Computed values

Os4RhIr4 (No. 139) was studied in DFT-PBE, where its K0 equals 354 GPa.
ZrPCl (No. 59) was studied in vdW-DF3-opt2, where its theoretical ΔE (lowest direct gap − fundamental gap, free-standing 1L) equals 0.28 eV, its ionisation energy of a free-standing layer equals 5.86 eV, its work function difference ΔΦ between the two faces of a free-standing layer equals 0.00 eV, its theoretical bulk-to-monolayer band-gap widening equals 0.12 eV and its isolated-layer net areal moment density m/A equals 0 μB per nm².